DFT results

Compound; Space group; Case; Method; Remark; Result
bare tetragonal SrTiO3(001), TiO2-ended, after 2.5 O per nm² were each replaced by 2 Br; -; removal of one surface atom as SrBr2(g), simulation cell with a 1.21 nm² cross-section parallel to the surface; rev-vdW-DF2//r2SCAN+rVV10; "not checked against measurements; a rebuilt layer, which a real surface needn't reach; an upper bound"; ΔE_rem (minimum over sites found, any ligands supplied by the surface) 3.93 eV
reaction Ru(C6H6)(tmm)* → Ru(CH2C(CH)CH2)(C6H6)* + H* on Ru(0001) precovered with 7.5 NH per nm²; -; 1.59 nm² cell, tmm: trimethylenemethane; harmonic transition-state theory on optB88-vdW//rev-vdW-DF2; "the same calculation in rev-vdW-DF2 missed its lab check on clean surfaces' barriers; the layer has a lower arrangement that the search missed; any barrier to entering the layer is left out; may be too fast, as any rise to the separated fragments isn't counted"; log10 of the unblocked reaction probability per gas-surface encounter at 300 °C (no blocking by the layer) -2.7
CoH(PF3)4(gas) + 2 SiHCl3(gas) + (3/2) H2(gas) → CoSi2(solid) + 4 PF3(gas) + 6 HCl(gas); -; -; ωB97M(2) with measured sublimation enthalpies and rev-vdW-DF2's formation energy of the solid; the same calculation in ωB97M-V missed its lab check; ΔH_298K for the reaction 7.06 eV
CdMg3Te4; P-43m, no. 215; Pb_Cd, atomically ordered alloy; r2SCAN+rVV10 with HSE06 band edges; -; lowest stable charge state 0.00 e
TiSi2; Fddd, no. 70; free-standing 1.24 nm thick (111) film, a the shortest and c the longest lattice parameter, 20-atomic-layer film, Si-terminated top and bottom by a cut 0.28 Å above the next Si layer, Cl coverage of 4.4 atoms/nm² as an ordered layer on the top face, temperature 300 K, transport direction [10-1]; r2SCAN; not checked against measurements; "ballistic conductance normalised to width 5.89 G₀/nm; area-normalized ballistic conductance 0.368 ×10¹⁵ S/m²; area-normalized ballistic conductance relative to bulk 0.632; bulk-normalized conductivity (CRTA, same τ as bulk) 0.310"
reaction of gaseous Ti(C6H6)2 with 1/3 Si3H8(g) to give solid TiSi, 2 C6H6(g) and 4/3 H2(g); -; -; ωB97M-V with measured sublimation enthalpies and rev-vdW-DF2's formation energy of the solid; this method missed its lab check; ΔH_298K for the reaction -2.64 eV
α-quartz SiO2; -; Ir_i, charge +2, spin 1/2, about C1 symmetry, nucleus: O with 2 Si at 1.68 Å and 1 Ir at 2.01 Å, 2.01 Å from the atom with the most spin; DD-PBE0 on HSE06 geometries; -; "isotropic hyperfine parameter a for ¹⁷O -1.62 MHz; electron–nuclear dipolar coupling constant T for ¹⁷O (A∥ = A_iso + 2T) -1.95 MHz; ¹⁷O CQ 6.65 MHz; Voronoi atomic spin population ρ 0.013 electrons"
3C-SiC; -; Al_Si–Al_Si center, 3C polytype, charge -1, spin 1/2, about C2v symmetry, nucleus: Al with 4 C at 1.96 to 2.01 Å, part of the defect, 2.01 Å from the atom with the most spin, mean of 2 alike; HSE06; the isotropic part lacks core polarization; "principal ²⁷Al hyperfine coupling of smallest magnitude -11.1 MHz; intermediate-magnitude principal value of the ²⁷Al hyperfine tensor -38.9 MHz; aluminum-27 A-tensor principal value with the largest magnitude -40.5 MHz"
formation of [Zn(C5H7O2)2(H2O)2] and 2 H2O from [Zn(C5H7O2)(H2O)4]⁺ and C5H7O2⁻ in aqueous solution; -; ligand, in any protonation state: acetylacetonate; PBE0-D3(BJ)/SMD//B3LYP-D4 with 12 explicit outer waters; "the same calculation in ωB97M-V/SMD missed its lab check; the method's mean absolute error on like measurements is 3.3 log units"; log stability constant (log₁₀ K) at 25 °C 5.9
Pt; Fm-3m; He migration by the interstitial mechanism; RPBE on rescaled r2SCAN geometries; "not checked against measurements; run without spin, though r2SCAN would give the crystal moments; in at least one functional the barrier is too small to resolve"; "activation barrier for 3D migration neglecting zero-point vibrational energy 0.01 eV; energy barrier to diffusion in 3D with zero-point vibrational energy from r2SCAN -0.02 eV"
quartz-type GeO2; -; F_O–Hf_Ge center, charge 0, spin 1/2, about C1 symmetry, nucleus: O with 2 Ge at 1.74 to 1.75 Å, 3.37 Å from the atom with the most spin; HSE06; this charge is never the stable one; "¹⁷O HFC principal value Aii (lowest in magnitude) -10.4 MHz; ¹⁷O HFC principal value Aii (second largest in magnitude) -10.4 MHz; largest-magnitude principal value of the ¹⁷O hyperfine tensor -13.6 MHz; core-polarisation term of the isotropic ¹⁷O HFCC 0.48 MHz"
aqueous conversion of [Ce(H3SiO4)2(H2O)6]²⁺ (dodecahedral, singlet, ligand bound by 2 O, protonated at O ×6) to [Ce(H3SiO4)2(H2O)5]²⁺ (capped octahedral, singlet, ligand bound by 2 O, protonated at O ×6); -; "balanced by liquid water; ligand, in any protonation state: silicate"; ωB97M-V/SMD//B3LYP-D4 with no outer waters; not checked against measurements; ΔG⦵ at 25 °C 19.6 kJ mol⁻¹